## PdNiSi2 (space group Pmn21), (010) surface, d_slab = 5.4 Å
r2SCAN meta-GGA results
D(E) averaged from about 0.2 eV below to about 0.2 eV above EF: 0.644 states/eV per atom

## Fe (space group Fm-3m), (111) surface, 3.9 Å film
GGA-PBE results
D(E) averaged from about 0.2 eV below to about 0.2 eV above EF: 1.823 states/eV per atom
spin polarisation of the electronic states near the Fermi level: 39.58 %
largest local magnetic moment (spin contribution): 0.542 μ_B

## fcc Ti, (110) surface, d_slab = 8.6 Å
rev-vdW-DF2 results
D(E) averaged from about 0.2 eV below to about 0.2 eV above EF: 1.506 states/eV per atom

## HfMoCN (space group P3m1), (11-20) surface, d_slab = 7.5 Å
GGA-PBE results
D(E) averaged from about 0.2 eV below to about 0.2 eV above EF: 0.566 states/eV per atom